First-principles data

With r2SCAN+SOC, we obtain for the (010) face of IrTe₅ in C2/m (4.1 Å slab) (remark: doubtful: it includes the strain energy of another functional's geometry) a γ_surf of 0.33 J/m2.
With rev-vdW-DF2, we obtain for NbTe2Se in Pm a ΔHf of -0.42 eV per atom.
With LDA, we obtain for the (110) face of Sc₂RuNi in P4/mmm (6.7 Å slab) (remark: doubtful: it includes the strain energy of another functional's geometry) a γ_surf of 2.22 J/m2.
Calculations on Co₅NiCu in R3m with PET-OMat-S (machine-learned potential) yield a lowest Γ-point phonon frequency excluding acoustic modes (imaginary reported as negative) of 61.22 cm-1.
Calculations on Ba-site Sr (Sr_{Ba}) in tetragonal BaTiO₃ (sublattice concentration 1/8) with HSE06 yield a theoretical width of the largest electronic gap close to EF of 3.375 eV and a theoretical energy separation between the highest filled and lowest empty states of 3.375 eV. In the lab, undoped BaTiO3 (tetragonal, P4mm) shows a band gap of 3.2 eV.
Calculations on Cr-site vanadium in CrF₅ in Pbcm (sublattice concentration 1/4) with HSEsol yield a theoretical energy separation between the highest filled and lowest empty states of 2.886 eV, a total spin moment per cell of 3 μB and a maximum spin magnetic moment on a single atom of 0.899 μB.
Calculations on the (010) surface of SrTlO2Br in P21/m (4.4 Å film) with HSE06 yield an E_vac − E_CBM of 2.75 eV.
With r2SCAN, we obtain for a neutral Ru-site vacancy (V_{Ru}) (next to 4 Al, 2 Nb and 2 Ti) in TiNb₂Ru₆Al₃ in I4/mmm (24-atom host supercell) an average DOS within approximately ±0.4 eV of the Fermi level of 0.327 states/eV per atom.